Calculated properties

We ran r²SCAN on Nb₂Mo₂C₃ (space group #12) and found that its net spin moment is 0.0 μB per atom.
When Mg6TiO8 (space group Fm-3m) is calculated with r²SCAN, the net spin moment is 0.0 μB per atom.
We ran r²SCAN on Fr₄SeCl₂ (space group #65) and found that its net spin moment is 0.0 μB per atom.
When Rb₂K₃TlCd₂Ga₂Se₈ (space group #4) is calculated with r²SCAN, the net spin moment is 0.0 μB per atom.
We ran r²SCAN on TiTaWRe (space group #216) and found that its net spin moment is 0.0 μB per atom.
We ran r²SCAN on BeWO₄ (space group #141) and found that its net spin moment is 0.0 μB per atom.
We ran r2SCAN+rVV10 on Ta₃Si₂ (space group #127) and found that its net spin moment is 0.0 μB per atom.
We ran r²SCAN on Lu₆Cr₃Th₁₁O₄₀ (space group #111) and found that its net spin moment is 0.0 μB per atom.
We ran r²SCAN on AgMnSe₂ (space group #8) and found that its net spin moment is 1.0 μB per atom.
When NaV₂Te₄ (space group #12) is calculated with GGA-PBEsol, the net spin moment is 0.0 μB per atom.
When Zr₄N₃Cl₂ (space group #164) is calculated with LDA, the net spin moment is 0.0 μB per atom.
When VRuRh6Ir (space group Fmm2) is calculated with r²SCAN, the net spin moment is 0.0 μB per atom.
When Ta₂Pb₂CS₂ (space group #166) is calculated with rev-vdW-DF2, the net spin moment is 0.0 μB per atom.
When TeO2 (space group Pbcn) is calculated with HSE06, the net spin moment is 0.0 μB per atom.
We ran r²SCAN on Li₃MgGeP₃ (space group #8) and found that its net spin moment is 0.0 μB per atom.
When Ni₃PdZn₄ (space group #123) is calculated with r²SCAN, the net spin moment is 0.0 μB per atom.
When RaLa₂ZnTe₅ (space group #140) is calculated with r²SCAN, the net spin moment is 0.0 μB per atom.
We ran r²SCAN on Cs₂LiVO₄ (space group #82) and found that its net spin moment is 0.0 μB per atom.
We ran HSE06 on Cd₃O₂S (space group #9) and found that its net spin moment is 0.0 μB per atom.
We ran r²SCAN on HgW6O18 (space group P6) and found that its net spin moment is 0.0 μB per atom.
When NaAuS (space group Ccc2) is calculated with GGA-PBEsol, the net spin moment is 0.0 μB per atom.
When ordered MgAs₀.₅P₀.₅ (space group #19) is calculated with r²SCAN, the net spin moment is 0.0 μB per atom.
When Mg2Zn2Te3I2 (space group I-4m2) is calculated with r2SCAN+rVV10, the net spin moment is 0.0 μB per atom.
We ran r²SCAN on YGa₂Al₂ (space group #139) and found that its net spin moment is 0.0 μB per atom.